DFT results

| Formula | Symmetry | System | Functional | Remark | ⁹¹Zr anisotropic hyperfine coupling constant b (A∥ = a + 2b) [MHz] |
|---|---|---|---|---|---|
| monoclinic ZrO2 | P21/c | Ca on Zr's site next to Ta on Zr's site, charge -2, spin 1/2, about C1 symmetry, nucleus: Zr with 7 O at 1.98 to 2.34 Å, 3.9 Å from the atom with the most spin | PBEsol on HSE06 geometries | hardly checked against measurements for such a metal; the isotropic part lacks core polarization | 1.99 |
| HZO (HfZrO4) | Pc, #7 | F-La pair (F_O–La_Zr), polar orthorhombic phase, Hf and Zr in alternate (001) planes, charge -1, spin 1/2, on the O site with 1 Hf and 2 Zr at a mean 2.11 Å, about C1 symmetry, nucleus: Zr with 7 O at 2.07 to 2.22 Å, 3.3 Å from the atom with the most spin | r²SCAN on HSE06 geometries | hardly checked against measurements for such a metal; this charge is never the stable one; the orbital term is left out, and may be large; the isotropic part lacks core polarization; in a test radical the isotropic part was over 25% off the all-electron value | -3.56 |